Calculations on brittle cleavage along a (111) sheet of Sb solutes occupying Al lattice sites in Al (Fm-3m, No. 225) (1 Sb per 4 primitive in-plane unit cells (planar density 3.63 × 10¹⁴ cm⁻²), electrically neutral cell, fracture plane between layers initially 2.30 Å apart) with r²SCAN yield an unrelaxed W_sep at large separation of 1.371 J/m².
Calculations on the tetragonal (P42/nmc) phase of HfO2 doped with Sr on 3.12% of cation sites, with 1.56% of the O sites vacant for charge compensation (epitaxial constraint: polar phase (001), biaxial strain -2%, orientation of lowest energy for this phase, 1 SQS, Hf31SrO63) with r²SCAN+rVV10 (remark: the tetragonal cell is distorted, and is tetragonal only on average) yield a volume per cation of 32.54 Å^3 and a half the trace of the in-plane stress tensor (tensile positive) of -9.5 GPa.